Calculated properties

Formula; Symmetry; Case; Functional; Remark; Result
RaAg2SnSe4(010); I222; 11.3 Å film; HSE06; -; surface energy γ 0.18 J/m2
IrNi4; -; film with its surfaces parallel to the (100) planes, about 8 Å thick ({310} on the underlying cubic axes); PBEsol; -; "D(E) averaged from about 0.2 eV below to about 0.2 eV above E_F 1.681 states/eV per atom; spin polarization P close to the Fermi level -24.46 %; maximum local spin moment 0.708 Bohr magnetons"
FeNb2S6; C2/m; isolated sheet, 1 layer; r2SCAN+rVV10; -; vacuum work function 5.58 eV
NbPtB; Cmcm; -; r²SCAN; -; "a 3.452 Å; cell length b 13.99 Å; length of lattice vector c 3.148 Å"
alpha-Sn; Fd-3m; Na_Sn center, 1 in 32; TM; -; D(E) averaged from about 0.4 eV below to about 0.4 eV above E_F 0.238 states/eV per atom
UMoB4; Cmmm; Ta_U center, 1 in 4; PBEsol; -; "D(E) averaged from about 0.4 eV below to about 0.4 eV above E_F 0.679 states/eV per atom; maximum local spin moment 0.000 Bohr magnetons"
montroydite (HgO); -; As_Hg center, 1 in 16; r²SCAN; doubtful: it includes the strain energy of another functional's geometry; ΔE_sub -0.20 eV
Au4In7Bi; P-43m; Sn substituting for Bi, 1 in 4; PBEsol; doubtful; ΔE_sub -0.29 eV
CaIrSn(10-10); P-62m; 12.4 Å film; HSE06; doubtful: it includes the strain energy of another functional's geometry; surface energy γ 1.13 J/m2
Mo3Re2S10; Cm; -; rVV10; -; cell volume per atom 18.4 Å³ per atom
Sc2MnNi3; P63/mmc; -; r²SCAN; doubtful; cell volume per atom 14.3 Å³ per atom
Mg2Pb2Se3Te; P1; neutral V_Mg center (next to 4 Se and 2 Te), 32-atom cell, from the pure elements; PBEsol; -; E_form 2.68 eV
FeCo6Ga5(010); Cmmm; 6.0 Å film; r²SCAN; doubtful; vacuum work function 4.69 eV
B2 RuAl; -; Bi_Ru center, 1 in 16; HSE12s; -; D(E) averaged from about 0.4 eV below to about 0.4 eV above E_F 0.346 states/eV per atom
Y4RuIr2; R-3m; neutral Y vacancy (7-fold site), 28-atom cell; vdW-DF; -; D(E) averaged from about 0.4 eV below to about 0.4 eV above E_F 0.625 states/eV per atom
MgBi4O8; P1; Sn_Bi center (site 3 of 4), 1 in 8; r²SCAN; -; "a 5.903 Å; cell length b 6.195 Å; length of lattice vector c 6.574 Å; average bond length at the dopant site (6 nearest neighbors) 2.112 Å; change in cell volume per atom -1.125 %"